Simulation summary

* a-SiO₂ slab with 4.1 surface OH per nm², reaction O-[C6H15Si]* + Hf(NMe2)4 → O-Hf(NMe2)3* + [C6H15Si]NMe2 (Hf(NMe2)4 = tetrakis(dimethylamido)hafnium) at a full inhibitor layer of butyl(dimethylamino)dimethylsilane (bound by SiMe2(nBu)(NMe2) + H* → SiC6H15* + C2H7N; 2.1 per nm²), less one molecule per cell,, supercell area 1.45 nm², p_gas = 10 Pa: transition-state theory on ωB97M-V//r2SCAN+rVV10 (remark: not checked against measurements; an unconfirmed saddle; one patch of a glass that a learned potential made; the slab has a lower form; with estimated vibrations) log k (base 10, k in s⁻¹) for the surface reaction from the adsorbed state at 250 °C -7.3
* a-InGaZnO₄ (cooling rate 3 K/ps), O atom (bonded to 1 In, 1 Ga and 2 Zn; 3.89 Å from the defect) at interstitial H (charge +1; as a hydroxyl; nearest metals In at 2.5 Å, In at 2.7 Å, In at 2.7 Å, Zn at 2.7 Å and Ga at 2.7 Å): r2SCAN (remark: such values missed their lab check; a learned potential made the glass) ¹⁷O quadrupole coupling constant (C_Q) 3.16 MHz, quadrupole asymmetry parameter η 0.74